amorphous SiO2 with 4.1 OH per nm², reaction O-H* + Ru(C6H6)(chd) → O-Ru(C6H6)(chd·H)* (Ru(C6H6)(chd) = (benzene)(1,3-cyclohexadiene)ruthenium) at a full inhibitor layer of bis(dimethylamino)dimethylsilane (bound by SiMe2(NMe2)2 + H* → SiC4H12N* + C2H7N; 2.1 per nm²), 1.45 nm² cell, gas at 10 Pa by transition-state theory on optB88-vdW//r2SCAN+rVV10 (remark: not checked against measurements; one patch of a glass that a learned potential made; the product can fall back, so it assumes a further step that takes 1 s; the slab has a lower form; with estimated vibrations) → log10(net TOF / s⁻¹) at 150 °C, without competing reactions -19.9, log10(net TOF / s⁻¹) at 250 °C, without competing reactions -19.0, log10(net TOF / s⁻¹) at 350 °C, without competing reactions -18.4